## tungsten at the Σ9 (114)[1-10] symmetric tilt grain boundary in bcc molybdenum, substituting on the most open Mo site, one solute atom per 0.84 nm²
r²SCAN results
remark: this method missed its lab check
segregation energy ΔE_seg from a bulk Mo substitutional site (negative if bound): 0.19 eV